* PtTi₃N₂ [P6₃/mmc, hexagonal]: r2SCAN shortest Ti–N distance 2.06 Å, shortest Pt–Ti distance 2.75 Å
* Cs2AgAsI6 [Fm-3m]: r2SCAN+rVV10 shortest As–I distance 2.87 Å, shortest Ag–I distance 2.95 Å, shortest Cs–I distance 4.11 Å